Within r2SCAN+rVV10, the potassium thallium osmium chloride KTl2OsCl8 (space group P2/m) is found to have a distance to the next valence band of its spin of 0.00 eV.
the cesium plutonium bromide CsPu2Br6 (space group C2/m) was studied in r2SCAN+rVV10, where its distance to the next valence band of its spin equals 0.39 eV.
CuTeF6 (space group P-1) was studied in DFT (r2SCAN), where its distance to the next valence band of its spin equals 0.45 eV.
VBr2Cl (space group Cmcm) was studied in r2SCAN+U+rVV10, where its distance to the next valence band of its spin equals 0.00 eV.
C16H24MnN6O10S4 (space group P-1) was studied in r2SCAN+rVV10, where its distance to the next valence band of its spin equals 0.26 eV and its distance to the valence top of the other spin equals 0.88 eV.
the thallium iridium fluoride Tl3IrF7 (space group Cm) was studied in r2SCAN+rVV10, where its distance to the next valence band of its spin equals 0.14 eV.
AgNi(SO4)2 (space group C2/m) was studied in r2SCAN+U, where its distance to the next valence band of its spin equals 0.16 eV.
Within r2SCAN+rVV10, Rb2Sc2UTe6 (space group C2/m) is found to have a distance to the next valence band of its spin of 0.21 eV.
Within DFT (r2SCAN), the manganese vanadium sulfide MnV4S8 (space group C2/m) is found to have a distance to the next valence band of its spin of 0.06 eV.
Within r2SCAN+U, Cr2SnTeO8 (space group Cmmm) is found to have a distance to the next valence band of its spin of 0.17 eV.
Within r2SCAN+U+rVV10, CsTlMnBr4 (space group P21/m) is found to have a distance to the next valence band of its spin of 0.06 eV.
the cesium bismuth uranium telluride Cs3Bi2UTe6 (space group C2/m) was studied in r2SCAN+rVV10, where its distance to the next valence band of its spin equals 0.04 eV.
Within r2SCAN+rVV10, the potassium sodium uranium selenide K2NaUSe4 (space group P2/m) is found to have a distance to the next valence band of its spin of 0.06 eV.
Within r2SCAN+U, the copper cobalt oxide CuCoO3 (space group R-3) is found to have a distance to the next valence band of its spin of 0.00 eV.
NpP2ClO8 (space group C2/m) was studied in DFT (r2SCAN), where its distance to the next valence band of its spin equals 0.02 eV.
the rubidium lithium chromium iodide Rb2LiCrI6 (space group C2/m) was studied in r2SCAN+U+rVV10, where its distance to the next valence band of its spin equals 0.05 eV.
Within r2SCAN+U, Mn2FeSbO6 (space group P21/c) is found to have a distance to the next valence band of its spin of 0.00 eV.
KPdCl2F (space group P4/mmm) was studied in DFT (r2SCAN), where its distance to the next valence band of its spin equals 0.00 eV.
Within DFT (r2SCAN), Cu4FeGe2S7 (space group C2) is found to have a distance to the next valence band of its spin of 0.02 eV.
the silver iridium fluoride AgIrF7 (space group Pnma) was studied in DFT (r2SCAN), where its distance to the next valence band of its spin equals 0.00 eV.
Within r2SCAN+rVV10, the rubidium gadolinium magnesium telluride RbGdMgTe3 (space group Cmcm) is found to have a distance to the next valence band of its spin of 0.00 eV.
Within r2SCAN+rVV10, the rubidium bismuth uranium telluride Rb3Bi3UTe8 (space group R-3m) is found to have a distance to the next valence band of its spin of 0.00 eV.
NiPdCl6 (space group P-31c) was studied in r2SCAN+U+rVV10, where its distance to the next valence band of its spin equals 0.00 eV.
the lithium cobalt fluoride LiCo2F6 (space group P42nm) was studied in r2SCAN+U, where its distance to the next valence band of its spin equals 0.10 eV.